Crystal	Space group	Case	Functional	Remark	Result
Co2Cu2Al	Imm2	(110) surface, 8.3 Å film	LDA	-	net moment 0.52 μB per atom
ordered PbS0.75Se0.25	R-3m, rhombohedral	-	GGA-PBEsol	-	calculated gap between filled and empty levels 0.187 eV
Sc2Sr3S6	I4/mmm, tetragonal	-	PET-MAD-S 1.6 (machine-learned potential)	-	volume 25.7 Å³ per atom
CoNiSi4	R-3m	(11-20) surface, 5.7 Å film	GGA-PBE	-	mean distance to the nearest neighbour 2.313 Å; distance between the film's outermost nuclei 3.876 Å; shortest distance between two atoms 2.296 Å
SiSn	F-43m	(110) surface, 4.3 Å film, hydrogen-capped	HSE06@PBE	-	calculated smallest direct gap 2.614 eV
SiGe	R3m	neutral Si vacancy (next to 1 Ge and 3 Si), under +2.4% of biaxial strain in the (0001) plane ({111} on the underlying cubic axes), 32-atom cell	GGA-PBEsol	-	calculated gap between filled and empty levels 0.000 eV
ordered Ge0.8Si0.2	I-4m2, tetragonal	neutral Vac_Ge defect (site 1 of 5), Si-rich case, periodic cell with 50 atoms	optB88-vdW	doubtful: it includes the strain energy of another functional's geometry	defect formation energy 2.93 eV
GaAl2P2As	P3m1, trigonal	(11-20) facet, 5.9 Å thick film	SCAN	doubtful: it includes the strain energy of another functional's geometry	surface energy 1.00 J/m²
SnCs2BrClI4	I4mm, tetragonal	-	GGA-PBEsol	doubtful: the gap is so narrow that the bands may be inverted	hole mass (harmonic mean over directions) 0.710 m_e
HfS3	P21/m, monoclinic	-	PBE+D3(BJ)	-	mean electron mass 0.64 electron masses
VNbCN	P3m1	(11-20) surface, 4.3 Å film	GGA-PBEsol	-	surface energy 2.97 J/m²
ordered In0.2Ga0.8N	R3m, rhombohedral	neutral In_Ga defect (site 3 of 4), 30-atom supercell, referenced to the pure elements	LAK	doubtful: it includes the strain energy of another functional's geometry	defect formation energy 1.20 eV